Relaxed structures from a DFT study of the gas-phase addition WOF4 + HBr → W(OH)BrF4

They can include metastable forms and fragments. Learned potentials proposed many of the starting structures.

A free molecule (1 Br, 4 F, 1 H, 1 O and 1 W atoms, singlet), relaxed in ωB97X-D3(BJ):
8
pbc="F F F"
W -0.041 -0.152 -0.292
Br 2.141 -0.439 0.784
F 0.628 -1.215 -1.644
F -0.717 -1.687 0.478
F 0.535 1.31 -1.259
F -1.664 0.021 -1.163
O -0.547 0.88 1.124
H -0.334 1.282 1.971
